First-principles data

| formula | symmetry | method | result |
|---|---|---|---|
| ordered Zr0.5Ti0.5N | P4/mmm | DFT-r2SCAN | states at the Fermi level 0.41 per eV per atom |
| CrInRbCl6 | C2 | r²SCAN+U+rVV10 | quadrupole coupling size (In) 75.0 MHz; highest NQR line (In) 11.8 MHz; field gradient Vzz (Cr) -7.42 ×10²¹ V/m²; field gradient's asymmetry (Cr) 0.04; quadrupole coupling size (Cr) 26.9 MHz; highest NQR line (Cr) 13.5 MHz |
| strontium bromapatite (Sr5P3O12Br) | - | r²SCAN shifted to the HSE06 gap | refractive index at 589 nm (across c) 1.71; refractive index at 589 nm (along c) 1.72 |
| C14H8N2 | P2_1/c | r²SCAN+rVV10 | nearest neighbours (C–H) 1.08 Å; nearest neighbours (C–N) 1.16 Å; nearest neighbours (C–C) 1.38 Å |